[r2SCAN meta-GGA] Ce2PuS6 in Immm: splitting between the top valence band and the next same-spin band = 0.17 eV